* trigonal ZnMnO2 (space group P3m1): r2SCAN+U density 5.04 g cm⁻³, energy relative to competing phases 17 meV atom⁻¹
* Eu2O3 (space group R-3c): DFT (r2SCAN) maximum local magnetic moment 5.95 μB, magnetization 1.80 T, energy of the lowest non-ferromagnetic order relative to the ferromagnetic state 6 meV per magnetic atom
* orthorhombic Cs2Se (space group Pnma): rev-vdW-DF2 magnetization M 0.00 μB per atom
* tetragonal Ca3Fe2O4Br2 (space group I4/mmm): r2SCAN+rVV10 magnetization M 0.00 μB per atom
* orthorhombic NaLa(CO3)2 (space group Pmc2_1): r2SCAN, on the structure from HSE06 high-frequency dielectric constant calculated with r2SCAN 2.89
* NiMnI2 (space group R3m): r2SCAN+rVV10 volume 25.6 Å³/atom
* tetragonal RhPdAg2Cd4 (space group P4mm): r2SCAN+rVV10 magnetization M 0.00 μB per atom
* orthorhombic TaO2F (space group Pnma): r2SCAN+rVV10 volume 12.5 Å³/atom